| compound | case | theory | remark | strain-induced shift in formation energy under +2% in-plane biaxial strain on (001), q = +1, E_F = E_VBM [meV] |
|---|---|---|---|---|
| 4H-carborundum | defect pair of scandium substituting for silicon and vanadium substituting for silicon, ground-state configuration in each charge state | hybrid DFT (HSE06) | a charge isn't stable at this strain; not checked against measurements | -606 |